Calculated properties

Within DFT (r2SCAN), tetragonal AuCu₂GaS₄ (I-42m, No. 121) ((001) biaxial strain, ε = +2%) (remark: doubtful: two programs disagree under PBEsol) is found to have a shortest Ga–X distance (X in the first shell) of 2.288 angstrom and a distance from Ga to its farthest first-shell neighbor of 2.288 angstrom. Within DFT (r2SCAN), monoclinic Ca₃Ga₄Si₂ (C2/m, No. 12) is found to have a shortest Ga–X distance (X in the first shell) of 2.393 angstrom and a distance from Ga to its farthest first-shell neighbor of 2.414 angstrom. Within hybrid DFT (HSE06), monoclinic Sr₃Ga₂As₄ (C2/c, No. 15) is found to have a shortest Ga–X distance (X in the first shell) of 2.472 angstrom and a distance from Ga to its farthest first-shell neighbor of 2.548 angstrom. Within DFT (r2SCAN), monoclinic ordered In₀.₅Ga₀.₅Sb₀.₅As₀.₅ (Cm, No. 8) is found to have a shortest Ga–X distance (X in the first shell) of 2.474 angstrom and a distance from Ga to its farthest first-shell neighbor of 2.721 angstrom. Within DFT (r2SCAN), monoclinic Ga₄N₂PAs (Cm, No. 8) is found to have a shortest Ga–X distance (X in the first shell) of 1.955 angstrom and a distance from Ga to its farthest first-shell neighbor of 2.388 angstrom. monoclinic C₂H₁₂Ga₂N₂ (P2₁/c, No. 14) was studied in HSE06+D3, where its shortest Ga–X distance (X in the first shell) equals 1.570 angstrom and its distance from Ga to its farthest first-shell neighbor equals 1.584 angstrom. monoclinic In₃Al₂GaN₅As (Cm, No. 8) was studied in DFT (r2SCAN), where its shortest Ga–X distance (X in the first shell) equals 2.039 angstrom and its distance from Ga to its farthest first-shell neighbor equals 2.322 angstrom. monoclinic In₅GaP₄Sb₂ (Cm, No. 8) was studied in DFT (r2SCAN), where its shortest Ga–X distance (X in the first shell) equals 2.368 angstrom and its distance from Ga to its farthest first-shell neighbor equals 2.636 angstrom.